{"formula": "wurtzite Al0.75Sc0.25N alloyed with La at 16.7% of the cation sites", "case": "(0001) film under 0% biaxial strain, one quasirandom Al28Sc12La8N48 supercell, lowest of the unconstrained polarization-reversal paths found, 48 f.u. reversed", "xc": "PBEsol", "remark": "not checked against measurements", "switching barrier E_b [meV per formula unit]": 30.3}
{"formula": "HfO2:(Y,Nb) in the polar Pca2₁ phase, on 6.25% and 6.25% of cation sites respectively", "case": "zero stress, one Hf28Y2Nb2O64 SQS supercell, coherent switching, oxygen moving across the cation planes, Pbcm pathway", "xc": "PBEsol", "remark": "not checked against measurements", "switching barrier E_b [meV per formula unit]": 157.8, "energy of the switched state referenced to the as-built state, dopants staying on the same sites [meV per formula unit]": 1.0, "ferroelectric polarization P_s along c, half of the total reversal 2P_s [μC/cm²]": 67.5}
{"formula": "wurtzite Al0.75Sc0.25N alloyed with Y at 16.7% of the cation sites", "case": "biaxially strained (+2%) (0001) film, single Al28Sc12Y8N48 SQS, coherent polarization reversal through the layered hexagonal phase", "xc": "r²SCAN", "remark": "not checked against measurements", "switching barrier E_b [meV per formula unit]": 149.1, "energy of the switched state referenced to the as-built state, dopants staying on the same sites [meV per formula unit]": 0.2}
{"formula": "wurtzite GaN with Sc on 50% of the cation sites", "case": "(0001) film at +1% biaxial strain, one quasi-random Ga24Sc24N48 cell, uniform polarization reversal through the layered hexagonal structure", "xc": "PBEsol", "remark": "not checked against measurements", "switching barrier E_b [meV per formula unit]": 113.1, "energy of the switched state referenced to the as-built state, dopants staying on the same sites [meV per formula unit]": 1.8}
{"formula": "Pca21-phase ZrO2 doped with 3.12% Al and 3.12% Ga (cation-site basis) and containing 1.56% compensating O vacancies (O-site basis)", "case": "zero stress, one Zr30AlGaO63 SQS supercell, coherent switching, oxygen moving across the cation planes, Pbcm pathway", "xc": "HSE06 on r²SCAN+rVV10 geometries", "remark": "not checked against measurements", "switching barrier E_b [meV per formula unit]": 154.0}
{"formula": "wurtzite AlN alloyed with B at 20.8% of the cation sites", "case": "zero external stress, single Al38B10N48 SQS cell, concerted ferroelectric switching via layered hexagonal geometry", "xc": "LDA", "remark": "not checked against measurements", "switching barrier E_b [meV per formula unit]": 310.7, "energy of the switched state referenced to the as-built state, dopants staying on the same sites [meV per formula unit]": 0.3}
{"formula": "wurtzite AlN alloyed with La at 8.33% of the cation sites", "case": "(0001) film under 0% biaxial strain, one quasirandom Al44La4N48 supercell, lowest of the unconstrained polarization-reversal paths found, 48 f.u. reversed", "xc": "PBEsol", "remark": "not checked against measurements", "switching barrier E_b [meV per formula unit]": 60.0}
{"formula": "wurtzite Ga0.75Sc0.25N alloyed with In at 4.17% of the cation sites", "case": "zero external stress, single Ga34Sc12In2N48 SQS cell, concerted ferroelectric switching via layered hexagonal geometry", "xc": "PBEsol", "remark": "not checked against measurements", "switching barrier E_b [meV per formula unit]": 246.9, "energy of the switched state referenced to the as-built state, dopants staying on the same sites [meV per formula unit]": 3.2, "ferroelectric polarization P_s along c, half of the total reversal 2P_s [μC/cm²]": 120.6}